Crystal & Symmetry & Method & Result \\
\hline
HfVAl & Imma, #74 & r²SCAN & ρλ product along the least favorable axis 37.4 ×10⁻¹⁶ Ω m² \\
KGdCu$_{2}$F$_{8}$ & I422, #97 & r²SCAN shifted to the HSE06 gap & refractive index perpendicular to the c axis at 589 nm 1.49; n$_{c}$(589 nm) 1.52 \\